Simulation summary

We ran HSE06 on the (10-10) surface of Ag2Cr2TiSe6 in P-31m (10.8 Å film) and found that its magnetic moment per atom is 0.55 Bohr magnetons per atom. When Al2CoMnAg4S8 in #5 is calculated with r²SCAN, the magnetic moment per atom is 0.38 Bohr magnetons per atom. When the (110) surface of Co3GaAl2 in P4/mmm (4.0 Å film) is calculated with TASK (remark: doubtful), the magnetic moment per atom is 0.70 Bohr magnetons per atom. We ran PBEsol+SOC on ScNdO4 in #8 and found that its magnetic moment per atom is 0.49 Bohr magnetons per atom.